Simulation summary

HSE06 predicts that N substituting for O, with H added, near the a-Al₂O₃/a-InGaZnO₄ interface (a-InGaZnO₄ side of interface 1, d = 2.5 Å) (remark: one site in one model; a metastable level; the glass itself may hold the carrier; the passivant doesn't stay bonded at the defect; includes a wider rearrangement of the stack; an unsure charge correction; this method missed its lab check) has a thermodynamic transition level ε(+6/+5) relative to the valence band maximum of amorphous InGaZnO₄ of 2.04 eV. TASK gives S-decorated O vacancy near the interface of amorphous HfO₂ on amorphous InGaZnO₄ (a-HfO₂ side of interface 1, d = 5.7 Å) (remark: one site in one model; one charge is only metastable; the defect moves or rebonds away from this site; includes a wider rearrangement of the stack; its depth differs with its charge; the same calculation in HSE06 missed its lab check) a thermodynamic transition level ε(+2/+1) relative to the valence band maximum of amorphous InGaZnO₄ of 2.99 eV.